Calculated properties

Q: What does r2SCAN-D4//ωB97X-D3(BJ) give for the gas-phase dissociation GaCl(NH2)2 → GaCl(NH2) + NH2 (remark: not checked against measurements)?
A: The bond dissociation energy at 0 K is 3.53 eV.

Task: estimate the r2SCAN-D4//ωB97X-D3(BJ) result for the gas-phase dissociation BH2(OMe) → BH(OMe) + H (remark: not checked against measurements).
Answer: bond dissociation energy at 0 K 4.22 eV